Calculated properties

Within DD-PBE0 on HSE06 geometries, the Zn-C pair (Zn_Ga–C_O) in β-gallia (C2/m) (charge 0, spin 1/2, on the Ga site with 4 O at a mean 1.84 Å and the O site with 3 Ga at a mean 1.87 Å, about C1 symmetry, nucleus: Ga with 4 O at 1.92 to 2.18 Å and 1 C at 2.00 Å, 2.0 Å from the atom with the most spin) (remark: the isotropic part lacks core polarization) is found to have a Fermi contact term for ⁶⁹Ga of -76.0 MHz and a Ga-69 dipolar hyperfine constant A_dip (A∥ = A_iso + 2A_dip) of 4.86 MHz.

The F-Mn pair (F_i–Mn_Ga) in alpha-gallium mononitride (charge 0, spin 3/2, about Cs symmetry, nucleus: Ga with 4 N at 1.94 to 1.98 Å, 3.22 Å from the atom with the most spin) was studied in DD-PBE0 on HSE06 geometries (remark: the isotropic part lacks core polarization), where its Fermi contact term for ⁶⁹Ga equals 24.5 MHz and its Ga-69 dipolar hyperfine constant A_dip (A∥ = A_iso + 2A_dip) equals 1.94 MHz.

Within HSE06, Sn on Ga's site next to a vacancy of As in zinc-blende GaAs (F-43m) (charge +1, spin 1/2, about Cs symmetry, nucleus: Ga with 4 As at 2.45 to 2.46 Å, 4.13 Å from the atom with the most spin, mean of 2 alike) (remark: this charge is never the stable one; the isotropic part lacks core polarization) is found to have a Fermi contact term for ⁶⁹Ga of 116 MHz and a Ga-69 dipolar hyperfine constant A_dip (A∥ = A_iso + 2A_dip) of 5.83 MHz.